| compound | system | method | remark | segregation energy relative to the most stable bulk Ru site (negative = bound) [eV] |
|---|---|---|---|---|
| interstitial C at the asymmetric 53° grain boundary (12 -10 -2 3)/(-4 -6 10 13) in hcp Ru | site ranked 24 of 123 from the most stable by a learned potential, 0.77 solute atoms per nm² | RPBE | not checked against measurements | -0.69 |